Simulation summary

According to DFT (r2SCAN), Heusler Au2TiIn (remark: has imaginary modes) has a largest imaginary phonon frequency of -15 cm⁻¹ and a maximum phonon wavenumber of 206 cm⁻¹.
According to r²SCAN+U, Ag2CoGaF7 [Imma] (remark: has imaginary modes) has a largest imaginary phonon frequency of -22 cm⁻¹ and a maximum phonon wavenumber of 595 cm⁻¹.
According to DFT (r2SCAN), rubidium hexafluorobromate [R-3m] (remark: has imaginary modes) has a largest imaginary phonon frequency of -39 cm⁻¹, a maximum phonon wavenumber of 601 cm⁻¹ and a highest LO phonon frequency at Γ of 600 cm⁻¹.
According to r²SCAN+rVV10, Ba3P2S8 [R-3m] (remark: has imaginary modes) has a largest imaginary phonon frequency of -35 cm⁻¹, a maximum phonon wavenumber of 606 cm⁻¹ and a highest LO phonon frequency at Γ of 606 cm⁻¹.
At the DFT (r2SCAN) level, cubic perovskite lanthanum aluminate (remark: has imaginary modes) shows a largest imaginary phonon frequency of -106 cm⁻¹, a maximum phonon wavenumber of 787 cm⁻¹ and a highest LO phonon frequency at Γ of 741 cm⁻¹.
At the DFT (r2SCAN) level, La2Bi2Ti3O12 [Fmm2] (remark: has imaginary modes) shows a largest imaginary phonon frequency of -194 cm⁻¹, a maximum phonon wavenumber of 877 cm⁻¹ and a highest LO phonon frequency at Γ of 845 cm⁻¹.
At the r²SCAN+rVV10 level, Ba2SrSnS4 [Imma] (remark: has imaginary modes) shows a largest imaginary phonon frequency of -78 cm⁻¹, a maximum phonon wavenumber of 266 cm⁻¹ and a highest LO phonon frequency at Γ of 266 cm⁻¹.
According to r²SCAN+rVV10, Ag3TiSe4 [P-43m] (remark: has imaginary modes) has a largest imaginary phonon frequency of -14 cm⁻¹ and a maximum phonon wavenumber of 319 cm⁻¹.
At the r²SCAN+rVV10 level, BaNbS4 [C2/c] (remark: has imaginary modes) shows a largest imaginary phonon frequency of -101 cm⁻¹.
At the DFT (r2SCAN) level, SrTi(PO4)2 [C2/m] (remark: has imaginary modes) shows a largest imaginary phonon frequency of -60 cm⁻¹, a maximum phonon wavenumber of 1199 cm⁻¹ and a highest LO phonon frequency at Γ of 1199 cm⁻¹.
At the DFT (r2SCAN) level, SrNb2O3(PO4)2 [R-3m] (remark: has imaginary modes) shows a largest imaginary phonon frequency of -110 cm⁻¹, a maximum phonon wavenumber of 1219 cm⁻¹ and a highest LO phonon frequency at Γ of 1219 cm⁻¹.
At the DFT (r2SCAN) level, PbHfF6 [Cmme] (remark: has imaginary modes) shows a largest imaginary phonon frequency of -29 cm⁻¹ and a maximum phonon wavenumber of 575 cm⁻¹.